rigid-ion Morse (force field) predicts that BaFe₂SnO₆ (#123) has a lowest zone-centre optic mode frequency (negative when imaginary) of -163.3 1/cm. PBEsol+DMFT gives TaMoSi₃C₅ (#160) a maximum dynamically screened moment of a d shell in the paramagnetic state of 0.141 μB, a largest instantaneous d-shell moment m_inst of 1.744 μB and a quasiparticle mass renormalisation of 1.041. r2SCAN meta-GGA predicts that Hf₂FePdP₂ (#115) has a second-order elastic constant C13 of 131.7 GPa, a second-order elastic constant C33 of 207.7 GPa, a second-order elastic constant C44 of 74.16 GPa, a polycrystalline Poisson's ratio ν (Hill average) of 0.325, a polycrystalline longitudinal sound velocity of 5.088 km s⁻¹ and a speed of sound (shear waves, polycrystal) of 2.590 km s⁻¹. MS2 predicts that MgC₂ (#136) (under biaxial strain of +1.6% in the (001) plane) has an onset energy of strong light absorption (abs. coeff. 10/μm) of 4.756 eV, a reflectance (589 nm) of 13.77 %, a refractive index at 589 nm of 2.180, a k (589 nm) of 0.000, a refractive index at 193 nm of 2.374 and a k (193 nm) of 1.958. r2SCAN meta-GGA gives RuMo₃ (#11) (pressurized to 12 GPa) an electronic density of states near the Fermi level (within about 0.2 eV) of 0.840 states/eV per atom. PET-OMat-S (machine-learned potential) gives PbGe₂SeTe₂ (#71) a lowest zone-centre optic mode frequency (negative when imaginary) of -92.41 1/cm. r2SCAN+rVV10 gives W₂CrTe₄Se₂ (#156) (AFM, alternating (0001) planes) an electronic density of states near the Fermi level (within about 0.4 eV) of 0.367 states/eV per atom and a maximum site-projected spin moment of 2.838 μB. DFT (PBEsol) predicts that CaNi2GeSi (P4/nmm) has a volume of 15 Å³ per atom.